## trigonal Ni2Pd2In5Bi (P3m1)
HSE12s+SOC results
calculated band gap: 0.00 eV

## trigonal WTi2S6 (P-31m)
r2SCAN meta-GGA results
calculated band gap: 0.00 eV